Computed values

1. LaYPS (space group R3m): DFT-PBEsol (remark: without LO-TO splitting) highest zone-center phonon 303 cm⁻¹